With r²SCAN+rVV10, we obtain for a neutral Sb vacancy (site 1 of 5) in Ga6PSb5 in P3m1 (relative to the pure elements, supercell of 36 atoms) (remark: doubtful) a formation energy E_f of 3.0 eV. Calculations on a neutral Rh-on-Pd antisite in Y4Rh3Pd in P4/mmm (relative to the pure elements, supercell of 32 atoms) with rev-vdW-DF2 (remark: doubtful: it includes the strain energy of another functional's geometry) yield a formation energy E_f of 0.2 eV. Calculations on a neutral Zr vacancy in Zr2AlC in R-3m (relative to the pure elements, supercell of 28 atoms) with PET-OMAD-S (machine-learned potential) yield a formation energy E_f of 5.3 eV. Calculations on a neutral Se vacancy (site 2 of 2) in Mo3VS6Se2 in Cm (24-atom cell, from the pure elements) with DFT (r2SCAN) (remark: doubtful: it includes the strain energy of another functional's geometry) yield a formation energy E_f of 2.7 eV. Calculations on a neutral Ti vacancy (site 2 of 3) in Ti5TaN6 in C2/m (relative to the pure elements, supercell of 36 atoms) with DFT (r2SCAN) yield a formation energy E_f of 2.5 eV. Calculations on a neutral Ga vacancy in rhombohedral LaGaO3 in R-3c (30-atom cell, from the pure elements) with PBEsol+D3 (remark: doubtful: it includes the strain energy of another functional's geometry) yield a formation energy E_f of 9.1 eV. With DFT (PBEsol), we obtain for a neutral Al vacancy in Zr6AlC4 in P2_1/m (relative to the pure elements, supercell of 44 atoms) a formation energy E_f of 2.1 eV. Calculations on a neutral Cd vacancy (site 1 of 2) in MgCd2Zn3S6 in P3m1 (relative to the pure elements, supercell of 48 atoms) with PET-OMat-S (machine-learned potential) yield a formation energy E_f of 3.2 eV. Calculations on a neutral Sn vacancy (11-fold site) in Ca2Au3Sn2 in C2/m (42-atom cell, from the pure elements) with DFT (PBEsol) yield a formation energy E_f of 2.4 eV. Calculations on a neutral O vacancy (5-fold site) in C2BiO3 in C2/m (relative to the pure elements, supercell of 36 atoms) with r²SCAN+D3(BJ) yield a formation energy E_f of 3.9 eV. With PBEsol+D3, we obtain for a neutral Cd vacancy in Ba2CdBi2 in Cmc21 (30-atom cell, from the pure elements) (remark: doubtful: it includes the strain energy of another functional's geometry) a formation energy E_f of 1.6 eV. With DFT (PBEsol), we obtain for a neutral Fe vacancy (site 1 of 2) in UFe8Al4 in C2/m (relative to the pure elements, supercell of 26 atoms) (remark: doubtful) a formation energy E_f of 2.0 eV. Calculations on a neutral Ti vacancy in Ta2WTiC4 in Cmmm (relative to the pure elements, supercell of 32 atoms) with DFT (PBEsol) yield a formation energy E_f of 5.1 eV. With rev-vdW-DF2, we obtain for a neutral C vacancy in HfZr3CN3 in P4mm (relative to the pure elements, supercell of 32 atoms) (remark: doubtful: it includes the strain energy of another functional's geometry) a formation energy E_f of 1.7 eV. Calculations on a neutral Sn vacancy (site 1 of 3) in Sn3Ge3Se5Te in P3m1 (relative to the pure elements, supercell of 36 atoms) with DFT (PBEsol) yield a formation energy E_f of 0.9 eV. With r²SCAN+D4, we obtain for a neutral Ga-on-In antisite in In2GaAl3Sb6 in Pmm2 (relative to the pure elements, supercell of 48 atoms) a formation energy E_f of 0.0 eV. Calculations on a neutral Ta vacancy in Ta2BP in P6_3/mmc (relative to the pure elements, supercell of 32 atoms) with DFT (r2SCAN) yield a formation energy E_f of 5.8 eV. With DFT (LDA), we obtain for a neutral In vacancy (site 3 of 5) in a sheet of In5GaTeSe5 (relative to the pure elements, supercell of 36 atoms) (remark: doubtful: it includes the strain energy of another functional's geometry) a formation energy E_f of 2.3 eV. With MACE-MPA-0 (machine-learned potential), we obtain for a neutral Sc-on-Al antisite in ScTaAl4 in F-43m (relative to the pure elements, supercell of 24 atoms) a formation energy E_f of 1.0 eV. Calculations on a neutral As-on-P antisite in InAl3PAs3 in Pmm2 (relative to the pure elements, supercell of 32 atoms) with DFT (PBEsol) yield a formation energy E_f of 0.2 eV. With SG4, we obtain for a neutral Ca vacancy in Ca4Mg in I4/m (25-site supercell, μ_Ca at the Ca-rich limit) (remark: doubtful: it includes the strain energy of another functional's geometry) a formation energy E_f of 1.1 eV. Calculations on neutral Li in an interstitial position in Y3AlO6 in R-3 (relative to the pure elements, supercell of 40 atoms) with MACE-MPA-0+D3(BJ) (machine-learned potential) yield a formation energy E_f of -0.6 eV. Calculations on a neutral F vacancy in Rb2SiH5F in I4mm (relative to the pure elements, supercell of 36 atoms) with DFT (r2SCAN) yield a formation energy E_f of 6.1 eV. Calculations on a neutral Au vacancy in Pd5AuIn2 in I4/mmm (32-atom cell, from the pure elements) with PET-OMAD-S (machine-learned potential) yield a formation energy E_f of 1.3 eV.